interstitial H at the Σ3 (111)[1-10] symmetric tilt grain boundary in CsCl-type NiAl, 1.76 solute atoms per nm² / r²SCAN (remark: not checked against measurements) / segregation energy relative to the equivalent site in bulk NiAl (negative if bound), most stable site: -0.66 eV